First-principles data

L12 Fe3Ga, Bi substituting for Ga, 1 in every 8 substituted; vdW-DF2 (remark: doubtful: it includes the strain energy of another functional's geometry); ΔE_sub: 2.33 eV
Ta2Si (space group I4/mcm), Lu substituting for Ta, 1 in 16; DFT-PBEsol; ΔE_sub: 0.51 eV
Sr2Pt3AuGa4 (space group C222), Al substituting for Ga (site 2 of 3), 1 in every 12 substituted; BEEF-vdW (remark: doubtful: it includes the strain energy of another functional's geometry); ΔE_sub: -0.27 eV
ZrPtSSe3, Y substituting for Zr in a sheet, 1 in 6; DFT-HSE06 (remark: doubtful: it includes the strain energy of another functional's geometry); ΔE_sub: 0.54 eV
AlN (space group F-43m), Ni substituting for Al, 1 in 27; DFT-r2SCAN; ΔE_sub: 4.92 eV
MoN (space group P3m1), Cr substituting for Mo, 1 in every 18 substituted; MACE-MPA-0 (machine-learned potential); ΔE_sub: -0.04 eV
CaLaPd5P2 (space group P4/mmm), Hf substituting for Ca, 1 in 4; PET-OMAD-S (machine-learned potential); ΔE_sub: -0.85 eV
Hf3Ge2 (space group P4/mbm), Na substituting for Ge, 1 in every 12 substituted; DFT-PBEsol; ΔE_sub: 4.81 eV